Calculated properties

## Au_Cu substitutional defect at the Σ5(210)[001] STGB in fcc Cu, boundary decorated with one Au atom per 0.14 nm², elongated along its normal at 0 K with the cross-section held fixed, bicrystal cell of 30 sites, smallest width 3.6 Å, interboundary distance 12 Å
DFT-PBEsol results
remark: not checked against measurements; too small to tell from the scatter between runs
ideal tensile strength change vs. pristine GB: -1.7 %